First-principles data

1. Cs3WS4 (space group Pnma, no. 62): r²SCAN+rVV10 occupation n_5p per Cs atom 6.0, mean energy of the filled cesium 5p states measured from the valence band edge -9.71 eV, occupation n_5d per W atom 4.7, occupation n_3p per S atom 4.8, mean energy of the filled sulfur 3p states measured from the valence band edge -3.74 eV
2. CdAl4Sb4S (space group R3m, no. 160): r²SCAN+rVV10 occupation n_4d per Cd atom 10, mean energy of the filled cadmium 4d states measured from the valence band edge -8.88 eV, occupation n_3p per Al atom 1.9, occupation n_5s per Sb atom 1.4, mean energy of the filled antimony 5s states measured from the valence band edge -9.42 eV, occupation n_5p per Sb atom 3.7
3. BaRuSnP (space group P4/nmm): r²SCAN+rVV10 occupation n_5p per Ba atom 6.0, normalized first moment of the occupied Ba 5p projected density of states about E_F -13.95 eV, occupation n_4d per Ru atom 7.6, normalized first moment of the occupied Ru 4d projected density of states about E_F -2.88 eV, occupation n_5s per Sn atom 1.5, normalized first moment of the occupied Sn 5s projected density of states about E_F -7.14 eV
4. PdAg2Bi (space group F-43m): r2SCAN occupation n_6p per Bi atom 3.5, normalized first moment of the occupied Bi 6p projected density of states about E_F -3.72 eV
5. Ba5V5O14 (space group C2, no. 5): r²SCAN+U occupation n_5p per Ba atom 5.9, mean energy of the filled barium 5p states measured from the valence band edge -12.86 eV, occupation n_3d per V atom 3.1, mean energy of the filled vanadium 3d states measured from the valence band edge -3.80 eV, occupation n_2p per O atom 5.0, mean energy of the filled oxygen 2p states measured from the valence band edge -4.44 eV
6. MoFe14Ge (space group Cmmm, no. 65): r2SCAN occupation n_4p per Ge atom 3.4, normalized first moment of the occupied Ge 4p projected density of states about E_F -4.60 eV
7. Y8CoGa3 (space group P63mc): r2SCAN occupation n_4p per Ga atom 2.6, normalized first moment of the occupied Ga 4p projected density of states about E_F -1.75 eV
8. C10H14MgN4O8 (space group P-1, no. 2): r²SCAN+rVV10 occupation n_1s per H atom 0.5, mean energy of the filled hydrogen 1s states measured from the valence band edge -5.87 eV
9. KV5Te8 (space group C2/m, no. 12): r²SCAN+rVV10 occupation n_3p per K atom 6.0, normalized first moment of the occupied K 3p projected density of states about E_F -14.96 eV, occupation n_3d per V atom 3.8, normalized first moment of the occupied V 3d projected density of states about E_F -1.73 eV, occupation n_5s per Te atom 1.8, normalized first moment of the occupied Te 5s projected density of states about E_F -11.35 eV
10. Ba2RhC2 (space group P-3m1, no. 164): r2SCAN occupation n_5p per Ba atom 6.0, normalized first moment of the occupied Ba 5p projected density of states about E_F -14.42 eV, occupation n_4d per Rh atom 8.6, normalized first moment of the occupied Rh 4d projected density of states about E_F -2.58 eV, occupation n_2p per C atom 3.4, normalized first moment of the occupied C 2p projected density of states about E_F -5.14 eV
11. Y3Au2Si3 (space group Cmcm, no. 63): r2SCAN occupation n_4d per Y atom 2.2, normalized first moment of the occupied Y 4d projected density of states about E_F -2.63 eV, occupation n_5d per Au atom 9.5, normalized first moment of the occupied Au 5d projected density of states about E_F -5.76 eV, occupation n_3p per Si atom 3.1, normalized first moment of the occupied Si 3p projected density of states about E_F -3.30 eV
12. FeCo5In4 (space group P4/mmm): r2SCAN occupation n_3d per Fe atom 6.6, normalized first moment of the occupied Fe 3d projected density of states about E_F -3.18 eV, occupation n_3d per Co atom 8.0, normalized first moment of the occupied Co 3d projected density of states about E_F -1.74 eV, occupation n_5s per In atom 1.1, normalized first moment of the occupied In 5s projected density of states about E_F -6.67 eV
13. Ti2MnPdPt2Al2 (space group P-4m2, no. 115): r2SCAN occupation n_5d per Pt atom 8.9, normalized first moment of the occupied Pt 5d projected density of states about E_F -4.54 eV, occupation n_3p per Al atom 2.6, normalized first moment of the occupied Al 3p projected density of states about E_F -3.86 eV
14. LaCuGe2 (space group Cmcm): r2SCAN occupation n_5d per La atom 2.2, normalized first moment of the occupied La 5d projected density of states about E_F -2.79 eV, occupation n_4f per La atom 0.2, normalized first moment of the occupied La 4f projected density of states about E_F -1.85 eV, occupation n_3d per Cu atom 9.7, normalized first moment of the occupied Cu 3d projected density of states about E_F -3.76 eV
15. NaCa2OsO6 (space group P2_1/c, no. 14): r2SCAN occupation n_5d per Os atom 4.8, normalized first moment of the occupied Os 5d projected density of states about E_F -6.57 eV, occupation n_2p per O atom 5.0, normalized first moment of the occupied O 2p projected density of states about E_F -3.57 eV
16. TaNb2W5 (space group I4/mmm, no. 139): r2SCAN occupation n_5d per Ta atom 4.0, normalized first moment of the occupied Ta 5d projected density of states about E_F -2.38 eV, occupation n_4d per Nb atom 4.3, normalized first moment of the occupied Nb 4d projected density of states about E_F -2.23 eV, occupation n_5d per W atom 4.9, normalized first moment of the occupied W 5d projected density of states about E_F -2.32 eV
17. Ca2Rh5InAs2 (space group P4/mbm): r2SCAN occupation n_4d per Rh atom 8.5, normalized first moment of the occupied Rh 4d projected density of states about E_F -2.57 eV, occupation n_5s per In atom 1.2, normalized first moment of the occupied In 5s projected density of states about E_F -6.30 eV, occupation n_5p per In atom 2.3, normalized first moment of the occupied In 5p projected density of states about E_F -2.87 eV
18. HfCrIn5 (space group P4/mmm, no. 123): r2SCAN occupation n_5p per In atom 2.1, normalized first moment of the occupied In 5p projected density of states about E_F -3.65 eV
19. Ag13Al2 (space group P-1, no. 2): r2SCAN occupation n_4d per Ag atom 9.8, normalized first moment of the occupied Ag 4d projected density of states about E_F -4.99 eV, occupation n_3p per Al atom 2.7, normalized first moment of the occupied Al 3p projected density of states about E_F -3.46 eV
20. AgRh4Te8 (space group F-43m, no. 216): r²SCAN+rVV10 occupation n_5p per Te atom 4.1, normalized first moment of the occupied Te 5p projected density of states about E_F -3.23 eV
21. La3Sc2Zn3 (space group Immm, no. 71): r2SCAN occupation n_5d per La atom 2.7, normalized first moment of the occupied La 5d projected density of states about E_F -1.49 eV, occupation n_4f per La atom 0.2, normalized first moment of the occupied La 4f projected density of states about E_F -0.85 eV, occupation n_3d per Sc atom 1.8, normalized first moment of the occupied Sc 3d projected density of states about E_F -0.91 eV
22. Pd6Sb2As (space group P-62m, no. 189): r2SCAN occupation n_4s per As atom 1.7, normalized first moment of the occupied As 4s projected density of states about E_F -11.93 eV, occupation n_4p per As atom 3.5, normalized first moment of the occupied As 4p projected density of states about E_F -4.88 eV
23. Y2ScIn (space group P4/mmm, no. 123): r2SCAN occupation n_5p per In atom 2.7, normalized first moment of the occupied In 5p projected density of states about E_F -1.73 eV
24. ZrTaFe (space group Imma): r2SCAN occupation n_4d per Zr atom 3.1, normalized first moment of the occupied Zr 4d projected density of states about E_F -1.75 eV, occupation n_5d per Ta atom 4.2, normalized first moment of the occupied Ta 5d projected density of states about E_F -2.07 eV, occupation n_3d per Fe atom 6.7, normalized first moment of the occupied Fe 3d projected density of states about E_F -2.40 eV
25. CdInSbTe (space group R3m, no. 160): r²SCAN+rVV10 occupation n_4d per Cd atom 10, mean energy of the filled cadmium 4d states measured from the valence band edge -8.65 eV, occupation n_5s per In atom 1.1, mean energy of the filled indium 5s states measured from the valence band edge -5.85 eV, occupation n_5p per In atom 1.8, occupation n_5s per Sb atom 1.5
26. VO(SO4)·3H2O (space group P2_1/c, no. 14): r²SCAN+U+rVV10 occupation n_3d per V atom 3.0, mean energy of the filled vanadium 3d states measured from the valence band edge -2.89 eV, occupation n_1s per H atom 0.4, mean energy of the filled hydrogen 1s states measured from the valence band edge -8.22 eV, occupation n_3p per S atom 1.2, mean energy of the filled sulfur 3p states measured from the valence band edge -7.44 eV
27. LaIn2Al (space group P4/mmm): r2SCAN occupation n_5p per In atom 1.8, normalized first moment of the occupied In 5p projected density of states about E_F -2.69 eV, occupation n_3p per Al atom 1.8, normalized first moment of the occupied Al 3p projected density of states about E_F -2.49 eV
28. HfCr2Ga4 (space group I4/mmm, no. 139): r2SCAN occupation n_4p per Ga atom 2.3, normalized first moment of the occupied Ga 4p projected density of states about E_F -4.17 eV
29. La2RuAgZn (space group P2_1/m, no. 11): r2SCAN occupation n_5d per La atom 2.3, normalized first moment of the occupied La 5d projected density of states about E_F -1.95 eV, occupation n_4f per La atom 0.2, normalized first moment of the occupied La 4f projected density of states about E_F -1.61 eV, occupation n_4d per Ru atom 7.4, normalized first moment of the occupied Ru 4d projected density of states about E_F -2.01 eV
30. Fe3Rh2 (space group P4/mmm, no. 123): r2SCAN occupation n_3d per Fe atom 6.5, normalized first moment of the occupied Fe 3d projected density of states about E_F -3.49 eV, occupation n_4d per Rh atom 8.4, normalized first moment of the occupied Rh 4d projected density of states about E_F -3.29 eV
31. C6H12PN3 (space group R3m): r²SCAN+rVV10 occupation n_2p per C atom 2.9, mean energy of the filled carbon 2p states measured from the valence band edge -6.04 eV, occupation n_1s per H atom 0.7, mean energy of the filled hydrogen 1s states measured from the valence band edge -6.08 eV, occupation n_3p per P atom 2.9, mean energy of the filled phosphorus 3p states measured from the valence band edge -2.68 eV
32. Nb2GaC MAX phase (space group P63/mmc): r2SCAN occupation n_2p per C atom 3.1, normalized first moment of the occupied C 2p projected density of states about E_F -4.76 eV